First-principles data

NH2/H-terminated AlN(10-10) (one NH2 on each top-layer Al, one H on each top-layer N), surface N atom (bonded to 3 Al, and to Al of the adsorbate; 1.7 Å below the adsorbate-free surface's top heavy atom) beside the adsorbed product of the step N-H* + AlMe2(OiPr) → N-AlMe(OiPr)* + CH4, coverage 1.08 per nm² / HSE06 ΔSCF on r2SCAN+rVV10 geometries (remark: its lab check passed, but had no case like this; the product may have lower forms) / EB(N 1s) (adsorbate-free surface E_vac = 0, calibrated to one experimental line) 401.04 eV / N 1s chemical shift referenced to the substrate's own N 1s line 0.10 eV